We ran HSE06 on a neutral Ti vacancy defect (Vac_Ti) (next to 6 Si, 2 Ti and 4 W) in W2TiMoSi4 [Pmm2] (calculated in a cell of 32 atoms) and found that its N(E) within ~0.4 eV of EF is 0.289 states/eV per atom.

We ran PBEsol on a neutral Ta interstitial in Ta4Nb2C3 [P31m] (27-atom cell) and found that its N(E) within ~0.4 eV of EF is 0.362 states/eV per atom.

We ran SCAN+rVV10 on W4Pt4AgAu3 [I4mm] and found that its N(E) within ~0.4 eV of EF is 0.409 states/eV per atom.

We ran r2SCAN on a neutral Al vacancy (4-fold site) in Hf2TiRh2NiAl3 [Amm2] (27-atom cell) and found that its N(E) within ~0.4 eV of EF is 0.508 states/eV per atom.

We ran r2SCAN on neutral antisite As on the Pt sublattice (As_Pt) in MgPtAs [F-43m] (calculated in a cell of 48 atoms) (remark: doubtful) and found that its N(E) within ~0.4 eV of EF is 0.347 states/eV per atom.

When an O-on-C substitution (O_C) in Nb8CN4 [P4/mmm] (1-in-4 replacement) is calculated with r2SCAN+SOC, the N(E) within ~0.4 eV of EF is 0.571 states/eV per atom.

When Ca4MgIn3 [R-3m] is calculated with PBEsol, the N(E) within ~0.4 eV of EF is 0.518 states/eV per atom, the Hill-averaged shear modulus GH is 22.38 GPa, the E_Hill is 55.55 GPa, the elastic stiffness coefficient c11 is 78.02 GPa, the elastic stiffness coefficient c12 is 19.74 GPa and the elastic stiffness coefficient c13 is 9.34 GPa.

We ran r2SCAN on Fe4PtPd [F-43m] and found that its N(E) within ~0.4 eV of EF is 0.491 states/eV per atom, its spin polarization P close to the Fermi level is -48.18 % and its maximum site-projected spin moment is 2.919 μB.

We ran r2SCAN+D3(BJ)-ATM on a neutral Si vacancy in Mg2RhSi [P63/mmc] (32-atom cell) (remark: doubtful) and found that its N(E) within ~0.4 eV of EF is 0.295 states/eV per atom.

We ran PBEsol on a neutral La vacancy defect (Vac_La) in LaY2In [I-4m2] (calculated in a cell of 36 atoms) and found that its N(E) within ~0.4 eV of EF is 1.187 states/eV per atom.

We ran r2SCAN on a F-on-O substitution (F_O) in Ba2RuFeO6 [Fm-3m] (1-in-24 replacement) (remark: not the ground state; doubtful) and found that its N(E) within ~0.4 eV of EF is 0.165 states/eV per atom, its spin polarization P close to the Fermi level is -33.11 % and its maximum site-projected spin moment is 3.939 μB.

When an Ag-on-Pt substitution (Ag_Pt) (site 1 of 3) in Na3Pt10Si5 [R32] (1-in-20 replacement) is calculated with r2SCAN+SOC, the N(E) within ~0.4 eV of EF is 0.287 states/eV per atom.